Calculated properties

With PET-OMat-S (machine-learned potential), we obtain for Na2InAlTe4 (I-4, No. 82) (remark: doubtful: it relaxed to a cell whose proportions differ from the given one's by over 8%) a Voigt–Reuss–Hill shear modulus of 7.16 GPa, a VRH-averaged elastic modulus E of 19.29 GPa, a C11 of 35.45 GPa, a C12 of 17.78 GPa, a C13 of 18.43 GPa and a C33 of 20.28 GPa.
Calculations on CaSn2Te3 (P-3m1, No. 164) ((0001) plane strained biaxially by -2%) with BEEF-vdW yield a m_e* of 0.18 m₀.
With PBEsol+DMFT, we obtain for Nb5CoZn4 (P4/mmm, No. 123) a largest paramagnetic-state d-shell local moment at long times of 0.545 μB, a largest instantaneous d-shell moment m_inst of 1.761 μB and a mass enhancement m*/m of 1.411.
Calculations on FrAg2CuS2 (C2/m, No. 12) with DFT-HSE06 yield a bulk modulus B of 13 GPa.
Calculations on Ge4SSe2Te (P2/m) (at 6 GPa) with DFT (LDA) yield a cell volume per atom of 20.1 Å^3/atom.
With DFT-r2SCAN, we obtain for Ag2InSbSe4 (I-4m2, No. 119) ((001) plane strained biaxially by +0.5%) a cell volume per atom of 23.2 Å^3/atom.
With SevenNet-0 (machine-learned potential), we obtain for CaPdO3 (P63/mmc, No. 194) a lowest optical-branch frequency at the BZ center (negative for an imaginary mode) of -212.4 1/cm.
With r²SCAN+D3(BJ), we obtain for C17H22B10 (P-1, No. 2) a maximum first-shell bond length around hydrogen of 1.185 Å.